Calculated properties

When Cu6AmO8Cl (Fm-3m, no. 225) is calculated with r2SCAN+U, the average Bader volume per Cu atom is 10.8 Å^3, the average Bader volume per Am atom is 14.4 Å^3, the average Bader volume per Cl atom is 29.7 Å^3 and the average Bader volume per O atom is 11.2 Å^3.